Simulation summary

methylated amorphous SiO₂ with 2.8 Si-CH₃/nm² and 1.4 OH/nm² (model of SiOCH), tetrakis(dimethylamido)titanium adsorbed, A = 1.45 nm² per cell; optB88-vdW//r2SCAN+rVV10 (remark: not checked against measurements; one patch of a glass that a learned potential made; the slab may have a lower form); molecular adsorption energy (negative if bound): -1.16 eV